First-principles data

When In3GaSeS3 (space group Pm) is calculated with DFT-PBEsol (remark: doubtful: it relaxed to a cell whose proportions differ from the given one's by over 8%), the formation energy is -0.52 eV atom⁻¹. When Be2Ge2P3Sb (space group C2) is calculated with WC, the calculated band gap Eg is 0.37 eV. We ran DFT-PBEsol on zirconium palladium germanide (ZrPdGe) (space group P63mc) and found that its formation energy is -0.89 eV atom⁻¹. We ran DFT (LDA) on NaBC (space group P63/mmc) (-1.5% isotropic strain within the (0001) plane) (remark: doubtful) and found that its static εr is 11.4. We ran DFT (LDA) on yttrium indium sulfide (YInS2) (space group R-3m) and found that its cell volume per atom is 23.6 Å3/atom. We ran HISS on copper cobalt chromium oxide (Cu2CoCrO4) (space group C2/m) (+1.2% isotropic strain within the (001) plane) and found that its calculated band gap Eg is 3.27 eV. We ran MGGAC on zirconium titanium vanadium sulfide (ZrTiVS6) (space group P3m1) (using the ZrTiSnS6 cell parameters) and found that its D(E) averaged from about 0.2 eV below to about 0.2 eV above EF is 0.364 states/eV per atom, its spin polarization near EF is 94.57 % and its largest on-site spin moment is 1.405 μ_B. We ran DFT-HSE06 on nickel palladium gold antimonide (NiPdAu2Sb8) (space group I4/mmm) and found that its D(E) averaged from about 0.4 eV below to about 0.4 eV above EF is 0.366 states/eV per atom.